Simulation summary

When CoNi3Mn4 (space group No. 229) is calculated with r2SCAN (remark: doubtful), the energy of mixing from NiMn and CoMn in the Pm-3m structure is -41.85 meV/atom.
We ran r2SCAN-L on Ru3GeSi2(110) (space group No. 123) (thickness t = 8.3 Å) (remark: doubtful: it includes the strain energy of another functional's geometry) and found that its surface energy is 1.35 J/m2.